Q: What does r2SCAN give for LaAlTe2 [Pm, No. 6]?
A: The formation energy is -1.23 eV/atom.

Q: What does r2SCAN give for Sr2NiI6 [C2/m, No. 12]?
A: The magnetic moment is 0.22 μB/atom.

Q: What does r²SCAN+SOC give for MgPtPdAl [F-43m, No. 216]?
A: The formation energy is -0.91 eV/atom.

Q: What does LDA give for Fe2CoPd3 [P2/m, No. 10]?
A: The formation energy is 0.04 eV/atom.

Q: What does HSEsol give for Cd4SnS5 [I4/mmm, No. 139]?
A: The volume is 20.3 Å³/atom.

Q: What does HSE06 give for rhombohedral erbium oxide fluoride?
A: The largest spin moment on one atom is 2.968 μB.

Task: estimate the mTASK result for Cu3Sn4 [C2/m] (on the lattice of Au3Sn4).
Answer: density of states within about 0.2 eV of the Fermi level 0.409 states/eV per atom

Q: What does r2SCAN give for Mg6LaHf [P4/mmm]?
A: The volume is 24.0 Å³/atom.